First-principles data

HSE06 gives LaPt2Cu2 [P4/mmm] a softest optical mode frequency at q = 0 (negative if unstable) of 57.71 cm-1. r2SCAN gives the Ta-Rh compound Ta<sub>3</sub>Rh<sub>5</sub> [Cmmm] a softest optical mode frequency at q = 0 (negative if unstable) of 103.7 cm-1.